First-principles data

| crystal | symmetry | system | method | minimum distance between the two bismuth atoms [angstrom] |
|---|---|---|---|---|
| Nb<sub>9</sub>Bi<sub>2</sub>S<sub>16</sub> (niobium bismuth sulfide) | C2/m | pair in the far arrangement | r2SCAN+D3(BJ) | 4.476 |
| Ti<sub>7</sub>BiGa<sub>4</sub>N<sub>4</sub> (titanium bismuth gallium nitride) | P-6m2 | intermediate pair configuration | r²SCAN | 3.219 |
| Sr<sub>3</sub>Ca<sub>15</sub>Bi<sub>2</sub>Te<sub>16</sub> (strontium calcium bismuth telluride) | P1 | pair in the close arrangement | r²SCAN | 3.246 |
| Cd<sub>7</sub>BiSe<sub>8</sub> (cadmium bismuth selenide) | Cm | pair in the close arrangement | r²SCAN | 5.588 |